Simulation summary

RuCl(CO)2(a) → RuCl(CO)(a) + CO(a), RuAl(110), Al/Ru termination | r2SCAN+rVV10//rev-vdW-DF2 (remark: the same calculation in rev-vdW-DF2 missed its lab check; the slab's lower magnetic state isn't used) | energy barrier for the surface reaction from the adsorbed initial state 0.14 eV
ZnBr2 (CdI2 type) on ZrS2 as a parallel bilayer in the laterally shifted AbC BcA stacking, sites lettered from the bottom, anions in capitals, strained to a common lattice | optB86b-vdW (remark: not checked against measurements) | potential step (top vacuum minus bottom vacuum) 58.5 mV | interlayer shear frequency ωS in the rigid-layer model 13.1 1/cm | layer-breathing phonon frequency with the layers treated as rigid 33.8 1/cm
Si(100)-(2×1), with one NH2 and one H on each dimer, and every NH2 on the same side of the row, surface N atom (bonded to 2 H and Si, and to Al of the adsorbate; donating an H bond to N; level with the adsorbate-free surface's top heavy atom) beside intact adsorbed AlMe2(OiPr), coverage 0.85 per nm² | HSE06 ΔSCF on r2SCAN+rVV10 geometries (remark: its lab check passed, but had no case like this) | N 1s core-level binding energy (CLBE, from the surface's pre-adsorption vacuum level, aligned to one measured peak) 403.38 eV
diamond-cubic germanium, pair made of substitutional bismuth and substitutional sulfur, at the measured lattice, charge +1, C3v symmetry, atom: the defect's S, with 3 Ge as neighbours | HSE06 | highest single-atom vibrational wavenumber in a 64-site cell with one k-point and all other atoms frozen 273 1/cm
amorphous mixed oxide of indium, gallium and zinc in the atomic proportions 1:2:1, Ga atom (bonded to 4 O; to 5 O without the defect; 2.38 Å from the defect) at interstitial H (charge +1; as a hydroxyl; nearest metals Zn at 2.4 Å, Ga at 2.4 Å, In at 2.6 Å, In at 2.6 Å and In at 2.7 Å) | r2SCAN (remark: such values missed their lab check; a learned potential made the glass) | gallium-71 quadrupolar coupling C_Q 16.4 MHz | asymmetry parameter of the nuclear quadrupole interaction 0.22
clean C54 TiSi2(001) surface, surface Ti atom (bonded to 8 Si, and to Cl of the adsorbate; 0.1 Å above the adsorbate-free surface's top heavy atom; one of 2 alike) beside reacted MoCl5 (split into Cl3Mo (on Si and Ti) and 2 × Cl (on Ti)), coverage 0.64 per nm² | PBEsol ΔSCF on r2SCAN+rVV10 geometries (remark: its lab check passed, but had no case like this; the thin slab distorts; the surface is metastable, as it has a lower form; may be in another magnetic state; other products may be lower) | titanium 2p3/2 core-electron binding energy shift (ΔCEBE) from the same level in the substrate 0.79 eV
rock-salt magnesium oxide, mercury substituting for magnesium, charge +2, spin 1, about Oh symmetry, nucleus: Mg with 6 O at 2.05 to 2.16 Å, 3.05 Å from the atom with the most spin, mean of 12 alike | DD-PBE0 on HSE06 geometries (remark: the isotropic part lacks core polarization) | ²⁵Mg isotropic hyperfine coupling constant 0.56 MHz | b(²⁵Mg) = (A∥ − a)/2 -0.06 MHz
Ga–O bond cleavage in Ga(OH)2(H2O)-OGa(OH)2(H2O) (a cluster model of Ga2O3) by H3PO4 in aqueous solution, 3 further explicit waters, etchant at 1 mol/L, a path on which the metal first binds the new group | ωB97M-V/C-PCM//B3LYP-D4 (remark: this method missed its lab check; includes the metal's uptake of water; the metal may hold too few waters; forms with a further bridge, which can be much lower, were left out) | ΔGRC relative to isolated reactants (T = 25 °C) -45.5 kJ/mol | ΔG of TS1 for Ga-O bond formation at 25 °C with respect to the separate reactants -30.1 kJ/mol | intermediate free energy referenced to the free reactants (bond not yet broken, entering group other than water bonded to the metal, 25 °C) -63.2 kJ/mol | Gibbs energy at 25 °C of the second transition state, where the gallium–oxygen bond breaks, referenced to infinitely separated reactants -28.0 kJ/mol | Gibbs energy ΔG of the post-reactive complex relative to the reactants at infinite separation (25 °C) -57.7 kJ/mol
TiTaN2 (space group I41/amd), Pt migration by the vacancy mechanism, an ordered alloy, on N's site, paired with a vacancy of N | r2SCAN | Q_Bader(Pt), lowest-energy state -1.66 e | magnetic moment of Pt in the lowest-energy state 0 μ_B | ΔV_rel (ground state) 14.5 Å^3 | nearest platinum-titanium separation in the lowest-energy state 2.30 angstrom | nearest platinum-tantalum separation in the lowest-energy state 2.47 angstrom | nearest platinum-nitrogen separation in the lowest-energy state 2.92 angstrom
SnF4(001), ligand transfer F* + TiCl4 → Cl* + TiFCl3, which hands Cl to a top Sn atom (originally bonded to 6 F; already with 1 Cl in place of as many F), 1.65 nm² cell | rev-vdW-DF2//r2SCAN+rVV10 (remark: not checked against measurements) | ΔE_ads before reaction (negative if bound) -0.24 eV | reaction energy before product desorption, relative to the separated reactants 0.04 eV | reaction energy from the separated reactants to the separated products, in the surface's lowest form found 0.33 eV
gas-phase abstraction Sc(acac)3 + H → Sc(CH3C(O)CHC(CH2)O)(acac)2 + H2, acac: acetylacetonate | transition-state theory with Eckart tunneling on ωB97M-V//ωB97X-D3(BJ) (remark: not checked against measurements) | log10 k at 100 °C (high-pressure limit, k in cm³ molecule⁻¹ s⁻¹) -14.2 | log10 k at 200 °C (high-pressure limit, k in cm³ molecule⁻¹ s⁻¹) -13.4 | log10 k at 300 °C (high-pressure limit, k in cm³ molecule⁻¹ s⁻¹) -12.8 | log10 k at 400 °C (high-pressure limit, k in cm³ molecule⁻¹ s⁻¹) -12.4
ordered Hf0.5Zr0.5O2 (space group Pc), pair made of magnesium substituting for hafnium and tantalum substituting for hafnium, polar orthorhombic phase, Hf and Zr in alternate (001) planes, charge -2, spin 1/2, about C1 symmetry, nucleus: Zr with 7 O at 2.04 to 2.27 Å, 3.41 Å from the atom with the most spin | PBEsol on HSE06 geometries (remark: hardly checked against measurements for such a metal; the isotropic part is numerically unsure by about 3 MHz; the isotropic part lacks core polarization) | isotropic component of the ⁹¹Zr hyperfine tensor -6.43 MHz